BaSn0.75Zr0.25O3/PbSn0.25Hf0.75O3 heterojunction, coherently strained to (001)-oriented BaSn0.75Zr0.25O3
functional: a dielectric-dependent hybrid with spin–orbit coupling
valence band offset of BaSn0.75Zr0.25O3 with respect to PbSn0.25Hf0.75O3: -1.172 eV
computed band gap Eg of BaSn0.75Zr0.25O3: 4.646 eV
computed band gap Eg of PbSn0.25Hf0.75O3: 3.145 eV

KCuO2(110) (Cmcm)/HfS2(0001) (P-3m1) stack
functional: r2SCAN+rVV10 with HSE06 band edges
valence band offset of KCuO2 with respect to HfS2: 0.33 eV
conduction band offset of KCuO2 with respect to HfS2: 1.42 eV

film of MoSi2(001) (I4/mmm) on PtGe2(101) (Pnnm)
functional: r2SCAN+rVV10
interface separation energy: 2.70 J/m²
smallest cross-interface atomic separation: 2.37 angstrom

Ca2N on top of β-Ga2O3(001)
functional: r2SCAN
interfacial energy: -3.65 J/m²

R-3m NaTmS2(10-14) on P4/nmm AgLaOS(001)
functional: r2SCAN+rVV10 with HSE06 band edges
remark: 4f levels left out
valence band offset of NaTmS2 with respect to AgLaOS: -0.26 eV
conduction band offset of NaTmS2 with respect to AgLaOS: 0.51 eV

crystalline ReRu in contact with a-HfO2, interfacial oxygen 2 nm⁻²
functional: r2SCAN with HSE06 band edges
remark: a learned potential made the glass; doubtful
Schottky barrier to the valence band: 3.398 eV

P-3m1 BaMg2P2(0001) on P-3m1 HfS2(0001)
functional: r2SCAN+rVV10 with HSE06 band edges
valence band offset of BaMg2P2 with respect to HfS2: 1.42 eV
conduction band offset of BaMg2P2 with respect to HfS2: 1.33 eV

Hf5Ga3 on top of Si(110)
functional: r2SCAN
interfacial energy: -0.28 J/m²